## NbC (Fm-3m), B trapped at a vacancy of C
RPBE on rescaled r2SCAN geometries results
remark: not checked against measurements
log10 of the vacancies per host atom needed to trap half of the B (100 °C): -39.9
log10 of the vacancies per host atom needed to trap half of the B (400 °C): -21.9
log10 of the vacancies per host atom needed to trap half of the B (800 °C): -13.6

## ZrSi2 (Cmcm), B trapped at a vacancy of Si, the lowest of the inequivalent Si sites
PBEsol on rescaled r2SCAN geometries results
remark: not checked against measurements
log10 of the vacancies per host atom needed to trap half of the B (100 °C): -42.1
log10 of the vacancies per host atom needed to trap half of the B (400 °C): -23.6
log10 of the vacancies per host atom needed to trap half of the B (800 °C): -15.0